Calculated properties

When CaRuSi (P4/nmm, no. 129) is calculated with r2SCAN with the coupling to phonons, the r2SCAN electronic specific heat coefficient γ, including any spin-orbit correction is 2.88 mJ/(mol K²).
When Al₂Zn (P-3m1, no. 164) is calculated with r2SCAN with the coupling to phonons, the r2SCAN electronic specific heat coefficient γ, including any spin-orbit correction is 3.57 mJ/(mol K²).
When Rh₂Zn₃ (I4/mmm, no. 139) (spin-orbit: if heavy) is calculated with r2SCAN with the coupling to phonons, the r2SCAN electronic specific heat coefficient γ, including any spin-orbit correction is 4.78 mJ/(mol K²).
We ran Eliashberg theory (on r2SCAN's linear response, with PBEsol's spin-orbit correction) on OPb₃Zr₅ (P6₃/mcm, no. 193) and found that its r2SCAN electronic specific heat coefficient γ, including any spin-orbit correction is 29.88 mJ/(mol K²), its anisotropic Eliashberg Tc with the r2SCAN functional (incl. SOC correction, if any) is 14.6 K, its λe-ph is 1.05, its superconducting critical temperature Tc from the isotropic Eliashberg equations is 11.4 K, its intrinsic London penetration depth is 104 nm and its clean-limit coherence length (r2SCAN, with any SOC correction) is 15 nm.
When LaPd₄Sb₂ (P4₂/mnm, no. 136) is calculated with Eliashberg theory (on r2SCAN's linear response, with PBEsol's spin-orbit correction), the r2SCAN electronic specific heat coefficient γ, including any spin-orbit correction is 12.60 mJ/(mol K²), the anisotropic Eliashberg Tc with the r2SCAN functional (incl. SOC correction, if any) is 0.3 K, the λe-ph is 0.41, the superconducting critical temperature Tc from the isotropic Eliashberg equations is 0.2 K, the clean-limit London penetration depth (r2SCAN, with any spin-orbit correction) is 68 nm and the coherence length ξ of the defect-free superconductor is 1813 nm.
We ran r2SCAN with the coupling to phonons on η-Nb₃Ni₂Si and found that its r2SCAN electronic specific heat coefficient γ, including any spin-orbit correction is 18.53 mJ/(mol K²).
We ran Eliashberg theory (on r2SCAN's linear response, with PBEsol's spin-orbit correction) on Y2AuSn (Amm2) and found that its r2SCAN electronic specific heat coefficient γ, including any spin-orbit correction is 4.17 mJ/(mol K²), its anisotropic Eliashberg Tc with the r2SCAN functional (incl. SOC correction, if any) is 0.0 K, its λe-ph is 0.24, its superconducting critical temperature Tc from the isotropic Eliashberg equations is 0.0 K, its λ⟨ω²⟩ (r2SCAN, with any SOC correction) is 37 meV² and its ω_log (r2SCAN, with any SOC correction) is 10.2 meV.
When C₃Hf₄ (R-3m, no. 166) is calculated with Eliashberg theory (on r2SCAN's linear response, with PBEsol's spin-orbit correction), the r2SCAN electronic specific heat coefficient γ, including any spin-orbit correction is 8.85 mJ/(mol K²), the anisotropic Eliashberg Tc with the r2SCAN functional (incl. SOC correction, if any) is 0.4 K, the λe-ph is 0.38, the Tc (iso. Eliashberg, r2SCAN, incl. any SOC correction) is 0.0 K, the λ⟨ω²⟩ (r2SCAN, with any SOC correction) is 372 meV² and the logarithmic average phonon frequency ω_log is 13.7 meV.
We ran Eliashberg theory (on r2SCAN's linear response, with PBEsol's spin-orbit correction) on Ba₃Pb₅Pd₆ (Immm, no. 71) and found that its r2SCAN electronic specific heat coefficient γ, including any spin-orbit correction is 23.85 mJ/(mol K²), its anisotropic Eliashberg Tc with the r2SCAN functional (incl. SOC correction, if any) is 0.6 K, its λe-ph is 0.54, its superconducting critical temperature Tc from the isotropic Eliashberg equations is 0.6 K, its clean-limit London penetration depth (r2SCAN, with any spin-orbit correction) is 91 nm and its clean-limit coherence length (r2SCAN, with any SOC correction) is 543 nm.
When AsCu₃S₄ (P-43m, no. 215) is calculated with r2SCAN with the coupling to phonons, the r2SCAN electronic specific heat coefficient γ, including any spin-orbit correction is 5.74 mJ/(mol K²).
We ran r2SCAN with the coupling to phonons on GePd₂ (I4/mmm, no. 139) and found that its r2SCAN electronic specific heat coefficient γ, including any spin-orbit correction is 2.55 mJ/(mol K²).
When AsAuSb (P2₁3, no. 198) is calculated with Eliashberg theory (on r2SCAN's linear response, with PBEsol's spin-orbit correction), the r2SCAN electronic specific heat coefficient γ, including any spin-orbit correction is 4.45 mJ/(mol K²), the anisotropic Eliashberg Tc with the r2SCAN functional (incl. SOC correction, if any) is 0.4 K, the EPC constant λ (r2SCAN, SOC-corrected where applicable) is 0.44, the Tc (iso. Eliashberg, r2SCAN, incl. any SOC correction) is 0.3 K, the clean-limit London penetration depth (r2SCAN, with any spin-orbit correction) is 53 nm and the clean-limit coherence length (r2SCAN, with any SOC correction) is 1753 nm.
When WAlB (Cmcm) is calculated with Eliashberg theory (on r2SCAN's linear response, with PBEsol's spin-orbit correction), the r2SCAN electronic specific heat coefficient γ, including any spin-orbit correction is 1.58 mJ/(mol K²), the anisotropic Eliashberg Tc with the r2SCAN functional (incl. SOC correction, if any) is 0.0 K, the EPC constant λ (r2SCAN, SOC-corrected where applicable) is 0.24, the Tc (iso. Eliashberg, r2SCAN, incl. any SOC correction) is 0.0 K, the product λ⟨ω²⟩ of EPC constant and mean square phonon frequency is 336.1 meV² and the ω_log (r2SCAN, with any SOC correction) is 24.3 meV.
We ran r2SCAN with the coupling to phonons on Mo₆SiZn (Pm-3, no. 200) and found that its r2SCAN electronic specific heat coefficient γ, including any spin-orbit correction is 10.86 mJ/(mol K²).
When C₃Ta₂V₂ (C2/m, no. 12) is calculated with Eliashberg theory (on r2SCAN's linear response, with PBEsol's spin-orbit correction), the r2SCAN electronic specific heat coefficient γ, including any spin-orbit correction is 12.00 mJ/(mol K²), the anisotropic Eliashberg Tc with the r2SCAN functional (incl. SOC correction, if any) is 1.8 K, the λe-ph is 0.47, the superconducting critical temperature Tc from the isotropic Eliashberg equations is 1.5 K, the clean-limit London penetration depth (r2SCAN, with any spin-orbit correction) is 58 nm and the clean-limit coherence length (r2SCAN, with any SOC correction) is 249 nm.
We ran r2SCAN with the coupling to phonons on NbPd₇ (I4/mmm, no. 139) and found that its r2SCAN electronic specific heat coefficient γ, including any spin-orbit correction is 8.66 mJ/(mol K²).